DFT results

C4H12Si (No. 62), at 2 GPa
functional: DD-PBE0
calculated electronic band gap: 9.64 eV

In3GaAs2Sb2 (Fmm2)
functional: PET-MAD-S 1.6 (machine-learned potential)
V/N: 30.0 A^3/atom